Computed values

compound & symmetry & theory & magnetization M [Bohr magnetons per atom] \\
\hline
V2P & Pnma & r²SCAN & 0.00 \\